First-principles data

* rutile stannic oxide, N substituting for O next to In substituting for Sn, charge +3, spin 1/2, about C1 symmetry, nucleus: Sn with 6 O at 2.01 to 2.16 Å, 3.18 Å from the atom with the most spin: HSE06 hybrid DFT (remark: the isotropic part lacks core polarization) smallest-magnitude ¹¹⁹Sn A-tensor principal component 20.0 MHz, intermediate-magnitude principal value of the ¹¹⁹Sn hyperfine tensor 22.7 MHz, principal ¹¹⁹Sn hyperfine coupling constant of largest magnitude 25.2 MHz